First-principles data

crystal	symmetry	functional	result
Sc4HC2SbO	P63mc	r2SCAN	volume 14.4 Å³ per atom
A15 V₃Sb (110) surface	-	PBEsol	surface energy 2.44 J/m²
Nb9O21(PO4)	C2	r2SCAN	bulk modulus 169 GPa
SrV₂O₆	Pbcn, no. 60	r2SCAN	energy of formation -2.80 eV per atom
ScAlGeO₅	Pbam, no. 55	r2SCAN	volume 9.9 Å³ per atom
AuInS2	R-3m	HSE06	computed band gap 1.84 eV
Ni6Sc2O9	P-31m	HSE06	computed least direct gap 5.14 eV; density 5.73 g/cm³; energy above competing phases 50 meV/atom
InGa2Al3As6	C222	r2SCAN	density 4.58 g/cm³; energy above competing phases 11 meV/atom; cohesive energy 3.52 eV/atom
C₁₂As₄N₁₂IF₃₁	P1, no. 1	HSE06+D3	computed band gap 3.85 eV
Y₅RhSn₄ (001) surface	Cmcm, no. 63	r2SCAN	surface energy 0.97 J/m²
BiAsO₃	P2₁/c, no. 14	optB86b-vdW	net moment 0.00 μB per atom
CaBi₆O₄(PO₄)₄	P1̄, no. 2	r2SCAN	bulk modulus 69 GPa